hexagonal ScCu5 [P6/mmm], Ag_Cu center (6-fold site), substituted fraction x = 1/30 by HSE06 -> electronic density of states near the Fermi level (within about 0.4 eV) 0.407 states/eV per atom
tetragonal ordered Mg0.4Cd0.2Zn0.4Te [I-4m2], Cu_Mg center, substituted fraction x = 1/10 by TASK -> calculated widest band gap in the vicinity of the Fermi level 2.564 eV, calculated energy gap between occupied and unoccupied states 0.000 eV
orthorhombic ordered In0.5Ga0.5Se [Pmma] by PET-MAD-S 1.6+D3(BJ) (machine-learned potential) -> ΔEf -0.66 eV atom⁻¹
monoclinic ordered In0.6Ga0.4As(100) surface [C2], 18.7 Å slab by PBEsol -> calculated direct gap Eg,dir 0.691 eV
Ti2TeSe6, two-dimensional crystal by r2SCAN -> lattice parameter a 3.695 Å, unit-cell parameter b 19.52 Å, vertical height h between the lowest and highest atoms 3.137 Å
cubic IrCoGe2(110) surface [Fm-3m], 6.3 Å slab by PBEsol -> WF 4.80 eV
tetragonal SrCa2LaNi [P4/mmm] by HSE06 -> electronic density of states near the Fermi level (within about 0.4 eV) 0.698 states/eV per atom
cubic TiCu2Ga(110) surface [Fm-3m], 8.4 Å slab by LDA -> WF 4.87 eV
tetragonal Sr2SnO4 [P4_2/ncm], Cd_Sr center, substituted fraction x = 1/8 by PBEsol -> ΔE_sub 4.22 eV
tetragonal Nb2NiPtSi4 [P-4m2] by PET-OMat-S (machine-learned potential) -> V/N 14.8 Å³/atom
NaMnSi2O6 pyroxene, V_Na^{0} center, supercell size: 40 atoms, reference: pure elements by HSE06 -> formation enthalpy 4.18 eV
Cu3Au-type Ni3In by HSE06 -> electronic density of states near the Fermi level (within about 0.4 eV) 0.329 states/eV per atom, spin polarization P close to the Fermi level -13.03 %, maximum atom-resolved spin moment 0.569 μ_B
orthorhombic CaLa3Te4 [Cmmm], V_Te^{0} center (next to 1 Ca and 5 La), 32-atom host supercell by r2SCAN+SOC -> electronic density of states near the Fermi level (within about 0.4 eV) 0.621 states/eV per atom
tetragonal Zr4NiP [P4/mcc] by HSE06 -> electronic density of states near the Fermi level (within about 0.4 eV) 0.640 states/eV per atom
Mn2FeNi [I-4m2], (100) surface, 7.0 Å film by HSE06 (remark: doubtful: it includes the strain energy of another functional's geometry) -> E_surf -0.04 J m⁻²
monoclinic ordered Cu2ZnSnSe0.5S1.5Te2 [Cm] by PET-MAD-S 1.6 (machine-learned potential) -> speed of sound (shear waves, polycrystal) 2.082 km/s, Debye temperature (elastic) 238.9 K
D019 WIr3(10-10) surface, 19.0 Å slab by BLYP (remark: doubtful) -> electronic density of states near the Fermi level (within about 0.2 eV) 0.681 states/eV per atom
monoclinic ordered Bi2S0.5Te2Se0.5 [Cm] by r2SCAN+D3(BJ) -> electron effective mass 0.15 m_e
rhombohedral Ba5La3S8 [R-3m], Br_S center (next to 4 Ba and 2 La), substituted fraction x = 1/16 by PBEsol -> electronic density of states near the Fermi level (within about 0.4 eV) 0.390 states/eV per atom
hexagonal La3MnGaS7 [P6_3], Se_S center (site 1 of 3), substituted fraction x = 1/14 by r2SCAN+rVV10 (remark: not the ground state) -> total spin magnetic moment of the cell 10 μ_B, maximum atom-resolved spin moment 4.407 μ_B
Ga3Al3P2As4 [Pm] by HSE06 -> calculated widest band gap in the vicinity of the Fermi level 1.921 eV, calculated energy gap between occupied and unoccupied states 1.921 eV
monoclinic Ta2Nb4As3P3 [Cm], O_P center (next to 5 Nb and 1 Ta), substituted fraction x = 1/9 by r2SCAN+rVV10+SOC -> electronic density of states near the Fermi level (within about 0.4 eV) 0.255 states/eV per atom
trigonal SrLa2(10-10) surface [P-3m1], 13.1 Å slab by PBEsol -> WF 2.88 eV
Cs2BaCd2Se4 [C2/m], Sb substituting for Se (3-fold site), 1 in 12 by r2SCAN -> calculated widest band gap in the vicinity of the Fermi level 1.379 eV, calculated energy gap between occupied and unoccupied states 0.459 eV